compound	space group	theory	result
CsNa5As2	P3m1	r2SCAN	50th-percentile optical transition energy 2.884 eV
tungsten boride (WB4)	#194	PBEsol	mean density of states in a window of roughly ±0.2 eV centred on E_F 0.106 states/eV per atom